Crystal	Symmetry	Theory	Result
CsI6PtRb	F-43m, cubic	BLYP	shear modulus (Hill average) 4.71 GPa; Young's modulus (Hill average) 12.45 GPa; highest zone-centre vibration of the computed cell 164.8 cm⁻¹; energy of mixing from Rb2PtI6 and Cs2PtI6 in the Fm-3m structure 1.031 meV/atom; Poisson's ratio (Hill average) 0.322; longitudinal speed of sound in a polycrystal 1.927 km/s
ordered Mg0.75Zn0.25Se	P-43m, cubic	PET-OMAD-S (machine-learned potential)	shear modulus (Hill average) 15.58 GPa; Young's modulus (Hill average) 42.29 GPa; highest zone-centre vibration of the computed cell 297.4 cm⁻¹; energy of mixing from ZnSe and MgSe in the F-43m structure 10.87 meV/atom; Poisson's ratio (Hill average) 0.357; longitudinal speed of sound in a polycrystal 4.329 km/s
Ag3Pb2SiY3	P-62m, hexagonal	PET-MAD-S 1.6 (machine-learned potential)	shear modulus (Hill average) 41.67 GPa; Young's modulus (Hill average) 105.9 GPa; elastic constant C11 124.7 GPa; elastic constant C12 52.47 GPa; elastic constant C13 52.65 GPa; elastic constant C33 127.6 GPa
InO6Sc2Y	R3, rhombohedral	SevenNet-l3i5 (machine-learned potential)	shear modulus (Hill average) 64.82 GPa; Young's modulus (Hill average) 170.3 GPa; highest zone-centre vibration of the computed cell 603.8 cm⁻¹; energy of mixing from ScInO3 and ScYO3 in the R3c structure 7.996 meV/atom; Poisson's ratio (Hill average) 0.314; longitudinal speed of sound in a polycrystal 6.907 km/s
Ge3PdPt5	Amm2, orthorhombic	PET-OMAD-S (machine-learned potential)	shear modulus (Hill average) 37.64 GPa; Young's modulus (Hill average) 106.1 GPa; highest zone-centre vibration of the computed cell 250.7 cm⁻¹; energy of mixing from Pd2Ge and Pt2Ge in the P-62m structure 1.212 meV/atom
Al5BN6	P-62m, hexagonal	rev-vdW-DF2	shear modulus (Hill average) 46.74 GPa; Young's modulus (Hill average) 121.9 GPa; Poisson's ratio (Hill average) 0.304
Al6P2As3Sb	Cm	PET-MAD-S 1.6 (machine-learned potential)	shear modulus (Hill average) 39.42 GPa; Young's modulus (Hill average) 99.09 GPa; highest zone-centre vibration of the computed cell 413.7 cm⁻¹; Poisson's ratio (Hill average) 0.257; Vickers hardness (empirical estimate) 5.952 GPa; longitudinal speed of sound in a polycrystal 5.944 km/s
CoNiZrTiO6	R3	rigid-ion Morse (force field)	shear modulus (Hill average) 68.29 GPa; Young's modulus (Hill average) 178.6 GPa; elastic constant C11 306.5 GPa; elastic constant C12 126.3 GPa; elastic constant C13 81.68 GPa; elastic constant C33 228.0 GPa